First-principles data

Compound  Symmetry  Theory  Remark  Heat of formation [eV/atom]
Hf4Si3GeO16  P-43m  DFT (PBE)  -  -2.94
B₂CTe  R3m  rev-vdW-DF2  -  0.73
Ba₂O₆RuTi  P4/mmm  r2SCAN meta-GGA  -  -2.71
Cr₃Ga₂Nb₃  R32  RPBE  doubtful: it includes the strain energy of another functional's geometry  0.00